Computed values

[HISS] CaC6 in P6_3/mmc, #194: electronic density of states near the Fermi level (within about 0.4 eV) = 0.171 states/eV per atom
[HISS] Ni3Sn in P6_3/mmc, #194, substitutional Au on the Sn site (AuSn), 1 out of 6: electronic density of states near the Fermi level (within about 0.4 eV) = 0.460 states/eV per atom
[HSE06] beta-zirconium monosilicide in Cmcm, #63, substitutional Zn on the Si site (ZnSi), 1 out of 12: electronic density of states near the Fermi level (within about 0.4 eV) = 0.270 states/eV per atom
[HSE06] Au3AgBi2In2 in Pmmm, #47: electronic density of states near the Fermi level (within about 0.4 eV) = 0.344 states/eV per atom
[optPBE-vdW] IrPdGe2 in Pmn2_1, #31, neutral B in an interstitial position (B_i), 32-atom supercell: electronic density of states near the Fermi level (within about 0.4 eV) = 0.310 states/eV per atom
[rMS-RPBEl] CaMg2Ir in Cmcm, #63, substitutional Pb on the Mg site (PbMg), 1 out of 16: electronic density of states near the Fermi level (within about 0.4 eV) = 0.462 states/eV per atom
[PBEsol] TaWRu6 in P4/mmm, #123, neutral W-on-Ru antisite (WRu) (next to 8 Ru, 2 Ta and 2 W), 32-atom supercell: electronic density of states near the Fermi level (within about 0.4 eV) = 0.997 states/eV per atom
[N12] LaYSbBi in R3m, As substituting for Sb, 1 in 7: electronic density of states near the Fermi level (within about 0.4 eV) = 0.254 states/eV per atom
[PBEsol] Ir2RhCoAl4 in R-3m, #166: electronic density of states near the Fermi level (within about 0.4 eV) = 0.373 states/eV per atom
[HSE06] Zr8C4O3 in C2/m, #12, substitutional N on the C site (NC) (site 3 of 3), 1 out of 8: electronic density of states near the Fermi level (within about 0.4 eV) = 0.294 states/eV per atom
[r²SCAN+SOC] InTe (indium monotelluride) in Fm-3m, #225, substitutional Bi on the In site (BiIn), 1 out of 16: electronic density of states near the Fermi level (within about 0.4 eV) = 0.439 states/eV per atom
[r2SCAN] TiMo3S2Se6 in P3m1, neutral S vacancy (site 2 of 2), 48-atom cell: electronic density of states near the Fermi level (within about 0.4 eV) = 0.164 states/eV per atom
[HISS] Sc6RhAs2 in P31m: electronic density of states near the Fermi level (within about 0.4 eV) = 0.701 states/eV per atom
[r²SCAN-L] CaMg8Al4 in C2/m, #12, neutral Ca-on-Al antisite (CaAl), 26-atom supercell: electronic density of states near the Fermi level (within about 0.4 eV) = 0.414 states/eV per atom
[HSE06] Ba2Au4ZnGa3 in C222: electronic density of states near the Fermi level (within about 0.4 eV) = 0.453 states/eV per atom
[BEEF-vdW] epsilon-tricobalt nitride: electronic density of states near the Fermi level (within about 0.4 eV) = 1.232 states/eV per atom, spin polarisation of the electronic states near the Fermi level = -49.50 %, max. atomic spin moment ms = 0.924 Bohr magnetons
[HSE06] Mo2AsP2 in Cm, #8: electronic density of states near the Fermi level (within about 0.4 eV) = 0.287 states/eV per atom, mixing enthalpy with respect to C2/m Mo2P3 and C2/m Mo2As3 = 9.207 meV per atom
[r2SCAN] MgZn2-type GdOs2: electronic density of states near the Fermi level (within about 0.4 eV) = 0.872 states/eV per atom, spin polarisation of the electronic states near the Fermi level = 3.42 %, max. atomic spin moment ms = 7.165 Bohr magnetons
[HSEsol] Ti3Ni2Al in P4/mmm, #123: electronic density of states near the Fermi level (within about 0.4 eV) = 0.707 states/eV per atom
[HSE06] MgZr6Bi2 in P31m, #157, neutral Bi vacancy (VBi), 27-atom supercell: electronic density of states near the Fermi level (within about 0.4 eV) = 0.682 states/eV per atom
[BEEF-vdW] Nb3GaC2 in P63/mmc, Zn substituting for Ga, 1 in 8: electronic density of states near the Fermi level (within about 0.4 eV) = 0.323 states/eV per atom
[r²SCAN+rVV10] Ni9Si2Sb in P4/mmm, #123 (remark: doubtful: the average over energy may be far from the value at the Fermi level itself, and can even change the other way): electronic density of states near the Fermi level (within about 0.4 eV) = 0.579 states/eV per atom
[r2SCAN] CuGa4Al in I4/mcm, #140, substitutional In on the Ga site (InGa), x_In = 6.25%: electronic density of states near the Fermi level (within about 0.4 eV) = 0.293 states/eV per atom
[PBEsol] fluorite-type PtSn2 in Fm-3m, Nb substituting for Sn, 1 in 16: electronic density of states near the Fermi level (within about 0.4 eV) = 0.397 states/eV per atom